{"compound": "isolated slab with 3 metal-atom layers built from bulk ferroelectric Pca21 ZrO2 in the (001) orientation", "system": "bulk polarization along c, pristine surfaces", "method": "HSE06 on r2SCAN+rVV10 geometries", "remark": "not checked against measurements", "energy of the parent bulk crystal relative to the bulk monoclinic (P21/c) phase [meV per cation]": 62.7}